Calculated properties

Compound	Space group	Theory	Energy of formation [eV per atom]
AuIrLa₂	P2₁/m	r2SCAN	-0.88
VMgTl₂F₆	Fm3̄m	r2SCAN+U	-2.85
CrCu₆O₈	Fm3̄m	r2SCAN+U	-1.00
Y12Ni6P	Im-3	r2SCAN	-0.36
SnYS	P4/nmm	r2SCAN	-1.48
Zn₆PtRh	Fmmm	r2SCAN	-0.32
Ga₂Au₉La₃	Immm	r2SCAN	-0.66
MoVGaO₆	P4₂nm	r2SCAN+U	-2.18